Simulation summary

Q: What does RPBE give for cubic CoSe2?
A: The spin moment of cobalt is 0.92 μ_B.